amorphous InGaO_x (In/Ga = 1/2), O atom (bonded to 1 In and 2 Ga; 2.91 Å from the defect) at an O vacancy holding one H (charge +1; as H on metal; the missing O was bonded to 1 In and 2 Ga; nearest metals Ga at 1.8 Å, Ga at 1.9 Å, In at 2.1 Å, Ga at 3.0 Å and Ga at 3.3 Å)
functional: r2SCAN
remark: such values missed their lab check; a learned potential made the glass
oxygen-17 quadrupolar coupling C_Q: 6.14 MHz
asymmetry ηQ of the quadrupole coupling tensor: 0.30

SiF3–Si(SiH3)2GeH3 in an aqueous environment, before any attack on the bond shown by the dash
functional: B3LYP-D4/C-PCM
internuclear distance of the scissile Si–Si bond to the leaving group: 2.313 Å

non-crystalline In–Ga–Zn oxide with [In]:[Ga]:[Zn] = 4:1:1, O atom (bonded to 2 In and 1 Ga; 1.74 Å from the defect) at interstitial H (charge +1; as a hydroxyl; nearest metals Ga at 2.7 Å, Ga at 2.7 Å, In at 2.8 Å, In at 2.8 Å and In at 3.0 Å)
functional: r2SCAN
remark: not checked against measurements; a learned potential made the glass; without the cell's charged background, about 0.2 eV higher per unit of positive charge; with the core hole its sign may differ
initial-state ΔBE(O 1s) vs. the O mean in the defect-free film: 0.23 eV
O 1s BE shift (initial state only, same atom, defective minus pristine): 0.39 eV

Cl/Si(100)-(2×1) (1 ML, one Cl per dimer atom), C atom (in CH2O; bonded to 2 H and O, and to Si of the surface) of reacted HCHO (inserted into a surface Si-Si bond), coverage 0.85 per nm²
functional: r²SCAN+rVV10
remark: other products may be lower
shortest C-H bond distance: 1.09 Å
distance from C to its farthest bonded H neighbor: 1.10 Å
d(C–O): 1.43 Å
distance from adsorbate C to the bonded surface Si atom: 1.88 Å
z coordinate relative to the highest non-hydrogen atom of the slab without adsorbate: -0.5 Å

zinc-blende ZnS (space group F-43m), Ge on Zn's site
functional: HSE06
remark: a charge may not be stable
zero-phonon line for hole capture in charge state 0: 1.72 eV
E_rel (h⁺ capture at q = 0): 0.56 eV
average vibrational quantum for hole capture by a center of charge 0: 33 meV
lower bound on the Huang–Rhys factor S for hole capture in charge state 0: 17.0
classical activation barrier to radiationless hole capture at a centre of charge 0: 0.59 eV
luminescence band maximum for radiative capture of a hole by the defect with charge 0: 1.16 eV

amorphous In-Ga-Zn oxide (In:Ga:Zn = 1:2:1), Ga atom (neighbours O at 1.79, 1.84 and 1.91 Å; H at 1.61 Å; nearest metal Ga at 2.82 Å; 1.61 Å from the defect) at an O vacancy holding one H (charge +1; as H on metal; the missing O was bonded to 1 In and 2 Ga; nearest metals Ga at 1.9 Å, In at 2.1 Å, Ga at 2.4 Å, Zn at 2.8 Å and In at 3.6 Å)
functional: LAK ΔSCF on r²SCAN geometries
remark: not checked against measurements; a learned potential made the glass; without the cell's charged background, about 0.2 eV higher per unit of positive charge
Ga 2p binding energy relative to the average for gallium in the defect-free film: 0.38 eV

bixbyite Dy2O3, Cr in an interstitial position
functional: r²SCAN with HSE06 band edges
remark: a lower state may be missing; less sure for a partly filled d or f shell; the host's gap may be too narrow
(2+/1+) charge transition level above the VBM: 4.00 eV
(2+/1+) charge transition level below the CBM: 1.45 eV
(1+/0) charge transition level above the VBM: 4.70 eV
(1+/0) charge transition level below the CBM: 0.75 eV

OH-terminated α-cristobalite SiO2(101) with 4.9 single Si-OH groups per nm², band of the antisymmetric N-C stretch of CH3 bonded to N (mixed with the rock of CH3 bonded to N; the lower in wavenumber of 2 such; one mode per cell) at the reacting site after the step O-H* + SiMe2(NMe2)2 → O-SiMe(NMe2)2* + CH4, 1.6 nm² cell
functional: rev-vdW-DF2
remark: the product may have lower forms
mean internuclear distance r of the bonds taking part in the stretch: 1.472 Å

SiMe3(OMe) adsorbed on bare monoclinic ZrO2(-111), coverage 0.75 per nm², reacted: split into SiC3H9 (on O) and CH3O (on Zr), 1 Si-O bond opened
functional: ωB97M-V//r²SCAN+rVV10
remark: not checked against measurements; other products may be lower
energy of reactive adsorption from the gas phase, negative for exothermic adsorption: -2.43 eV

P6₃mc phase of ZnO with 1.39% of its zinc atoms replaced by yttrium (5.9×10²⁰ cm⁻³), periodic array of neutral dopants, at the undoped r2SCAN lattice, no spin-orbit coupling
functional: r2SCAN
remark: not checked against measurements
Fermi energy measured from the bottom of the conduction band: 0.857 eV

TaI5 + SiH(CH3)3 → TaHI4 + SiI(CH3)3 (gas-phase ligand exchange)
functional: ωB97M-V//ωB97X-D3(BJ)
Eckart tunneling coefficient of the highest-lying transition state at 100 °C: 1
Eckart tunneling coefficient of the highest-lying transition state at 200 °C: 1
Eckart tunneling coefficient of the highest-lying transition state at 300 °C: 1
Eckart tunneling coefficient of the highest-lying transition state at 400 °C: 1

CaTiO3-based perovskite alloy with 1 Ba on the Ca sublattice and 1 Hf on the Ti sublattice per 8 formula units, one quasi-random cell, stress-free, space group P1
functional: HSE06 on r²SCAN+rVV10 geometries
remark: not checked against measurements
computed electronic band gap: 4.05 eV

tetragonal ordered In0.5Al0.5P (space group P-4m2, No. 115), Fe replacing Al
functional: HSE06
remark: this method missed its lab check on levels
ZPL (e⁻ capture at q = 0): 1.53 eV
structural relaxation energy after a defect of charge 0 captures an electron: 0.15 eV
average phonon energy ⟨ħω⟩ for electron trapping at a defect of charge 0: 39 meV
Huang–Rhys factor S (lower bound, electron capture, q = 0): 3.7
classical barrier for nonradiative electron capture in the 0 charge state: 3.23 eV
vertical emission energy for radiative electron capture by the 0 state: 1.38 eV

gas-phase abstraction Co(Me-amd)2 + H → Co(CH3NC(CH2)NCH3)(Me-amd) + H2, Me-amd: N,N'-dimethylacetamidinate
functional: ωB97X-D3(BJ)
d(H–H) of the new bond in the second product: 0.76 Å
second-product Mayer bond order for the new H-H bond: 1.00

amorphous InGaO_x (In/Ga = 3/1), O atom (bonded to 3 In and 1 Ga; 2.70 Å from the defect) at interstitial H (charge -1; as a hydroxyl; nearest metals In at 2.4 Å, In at 2.6 Å, In at 2.8 Å, In at 2.8 Å and In at 3.5 Å)
functional: LAK on r²SCAN geometries
remark: such values missed their lab check; a learned potential made the glass; it may ionize in a larger cell; metals trap two of the electrons, and in HSE06 such forms are almost never as stable as charge +1; includes a lasting rearrangement of the glass
oxygen-17 quadrupolar coupling C_Q: 2.78 MHz

fragmentation of gaseous WCl4(OH) into WCl4 and OH⁻ upon electron capture
functional: CCSD(T)//ωB97X-D3(BJ)
remark: not checked against measurements
thermodynamic threshold (T = 0 K): 1.76 eV

Gd-substituted polar orthorhombic HfO2 with Gd on 6.25% of cation sites and 1.56% of the O sites vacant to compensate it, clamped to the polar phase's (001) plane at 0% biaxial strain, in its own lowest orientation, one quasi-random Hf30Gd2O63 cell
functional: r²SCAN+rVV10
remark: not checked against measurements
smallest pseudocubic lattice constant: 5.036 Å
intermediate pseudocubic lattice constant: 5.077 Å
max(apc, bpc, cpc): 5.251 Å

isolated Ag adatom on Cu(110) under 3% biaxial tensile strain
functional: transition-state theory on RPBE with r²SCAN+rVV10's prefactor
remark: not checked against measurements
site-to-site jump frequency per path along the second-easiest direction at 25 °C: 0.35 s⁻¹
site-to-site jump frequency per path along the second-easiest direction at 100 °C: 130 s⁻¹
site-to-site jump frequency per path along the second-easiest direction at 250 °C: 110000 s⁻¹
site-to-site jump frequency per path along the second-easiest direction at 400 °C: 4.8e+06 s⁻¹

cubic N1 Ti1 (space group Fm-3m, No. 225), Ir diffusion via vacancies, on Ti's site, paired with a vacancy of Ti, rich limits set by the pure elements or spontaneous vacancies, ignoring other compounds
functional: r2SCAN
remark: this method missed its lab check; diffusion in real samples may be far faster
Q with thermal equilibrium vacancies (Ti-rich limit): 5.63 eV
Q with thermal equilibrium vacancies (N-rich limit): 3.42 eV

clean m-HfO2(-111), N atom (in C4H12NSi; bonded to 2 C and Si, and to Hf of the surface) of the adsorbed product of the step SiH2(NEt2)2 → SiH2(NEt2)* + NEt2*, coverage 0.76 per nm²
functional: r²SCAN ΔSCF on r²SCAN+rVV10 geometries
remark: its lab check passed, but had no case like this; the product may have lower forms
N 1s core-level binding energy (CLBE, from the surface's pre-adsorption vacuum level, aligned to one measured peak): 404.34 eV

SiHCl3 + SiF4 → SiHCl2F + SiClF3 (gas-phase ligand exchange)
functional: ωB97X-D3(BJ)
r(Si–Cl) of the reacting bond in the first reactant: 2.03 Å
Mayer bond order of the reacting Si-Cl bond in the first reactant: 1.22
Hirshfeld partial charge on the Si atom of the first reactant: 0.35 e
length of the reacting Si–F bond in the second reactant: 1.57 Å
Si–F Mayer bond order in the second reactant (reacting bond): 1.20
Hirshfeld charge of the silicon atom in the second reactant: 0.69 e

bare Ge(100), with buckled dimers (p(2×2)), one impact of a neutral 15 eV Ar atom, incident along the normal, on a line that passes 1.00 Å from Ge 1.6 Å below the top and 1.57 Å from Ge 3.0 Å below the top, slab at 0 K, depths below the host's highest atom, negative above it
functional: r²SCAN molecular dynamics
remark: one trajectory, not a mean
potential energy gained by the system at time 44 fs: 6.80 eV
potential energy gained by the system at time 56.1 fs: 4.17 eV
potential energy gained by the system at time 79.5 fs: 5.55 eV
potential energy gained by the system at time 135.7 fs: 8.00 eV
potential energy gained by the system at time 180.7 fs: 8.72 eV
potential energy gained by the system at time 210.6 fs: 8.32 eV

surface reaction CN(ad) → C(ad) + N(ad) on Mo(321) with coadsorbed carbon at 9.0 atoms/nm², 1.11 nm² cell
functional: rev-vdW-DF2
remark: the surface itself rearranges; the search may have missed a lower arrangement of the layer; may include a further rebuilding of the surface
d(C–N) at the transition state for the bond being cleaved: 1.85 Å
imaginary frequency of the transition state (magnitude, rigid slab): 542 cm^-1
q_Bader(ads) at the TS: -1.82 e
ΔE_ZPE‡ for the forward reaction: -0.05 eV

aqueous conversion of [V(C6H4O2)(H2O)4]⁺ (octahedral, triplet, ligand bound by 2 phenolic O) to [V(C6H5O2)(OH)(H2O)4]⁺ (octahedral, triplet, ligand bound by 1 phenolic O, protonated at phenolic O), balanced by liquid water; ligand, in any protonation state: catecholate
functional: LC-ωPBE-D3(BJ)/SMD//B3LYP-D4 with no outer waters
remark: not checked against measurements
standard Gibbs energy change (ΔG°, 25 °C): 23.7 kJ/mol